Calculated properties

At the r2SCAN+rVV10 level, tetragonal (P42/nmc) Hf0.5Zr0.5O2 with Sr on 3.12% of the cation sites and compensating vacancies on 1.56% of the O sites (clamped to the polar phase's (001) plane at -1% biaxial strain, in its own lowest orientation, one quasi-random Zr16Hf15SrO63 cell) shows a ⟨Z*⟩ of Sr of 2.63 e, a ⟨Z*⟩ of Hf of 5.27 e, a ⟨Z*⟩ of Zr of 5.40 e and a ⟨Z*⟩ of O of -2.67 e.